Simulation summary

r²SCAN+SOC run on Ba5In in P4/mmm, -1.2% biaxial strain in the (100) plane finished: electronic DOS in a window of about ±0.2 eV centered on the Fermi energy = 1.433 states/eV per atom, E_strain = 1.323 meV per atom, half-trace of the in-plane stress tensor (compression negative) = -0.301 GPa
r²SCAN+D3(BJ) run on TaBiO5 in C2/c, #15 finished: CBM effective mass = 1.16 mₑ
TASK run on CsRbLi2Zn2O4 in C222, -1% uniaxial strain along [001] finished: calculated VBM–CBM gap = 4.16 eV
HSE06 hybrid DFT run on SrAlLaIn in P4mm, #99 finished: E_form = -0.40 eV per atom
PET-OMat-S (machine-learned potential) run on K2Mg3GeP4 in C222, #21 finished: E_form = -0.52 eV per atom
DFT (PBEsol) run on scandium monotelluride in P-6m2, #187 finished: electronic DOS in a window of about ±0.2 eV centered on the Fermi energy = 1.314 states/eV per atom, mean carrier speed at the Fermi energy = 2.607 10⁵ m/s, Hill-averaged shear modulus GH = 46.38 GPa, VRH Young's modulus = 114.2 GPa, C11 = 107.0 GPa, C12 = 40.15 GPa
QSGW run on Mg2CdZnO4 in Pmmm, #47 finished: calculated VBM–CBM gap = 3.59 eV
DFT (PBEsol) run on LuBi3O4Br4 in I4mm, #107 (remark: doubtful: it includes the strain energy of another functional's geometry) finished: excess enthalpy over a mechanical mixture of P4/nmm LuOBr and P4/nmm BiOBr = 21.60 meV per atom
RS-DDH run on Zn4SSe3 in P3m1, -0.5% biaxial strain in the (0001) plane finished: calculated minimum direct energy gap = 2.659 eV
r2SCAN meta-GGA run on Ta2Ni4AlGe5 in I4/mmm finished: E_form = -0.04 eV per atom
HSE12s run on HfTiPd2W2 in Imm2 finished: electronic DOS in a window of about ±0.2 eV centered on the Fermi energy = 0.602 states/eV per atom
HISS run on Ga4Te2SeS in R3m, #160 finished: calculated VBM–CBM gap = 1.71 eV
HSE06 hybrid DFT run on Mg4HgSeTe4 in Imm2 finished: ω_max(Γ) of the simulation cell = 282.4 cm⁻¹
HSE06 hybrid DFT run on VTaAl6 in P4/mmm, #123 finished: calculated VBM–CBM gap = 0.00 eV
PET-MAD-S 1.6 (machine-learned potential) run on SrSnF6 in P312, #149 finished: E_form = -3.33 eV per atom
DFT (PBEsol) run on HgCN2 in R-3m finished: E_form = 0.48 eV per atom; vs measured: HgCN2 (phase not stated): formation enthalpy 276 kJ/mol (298 K)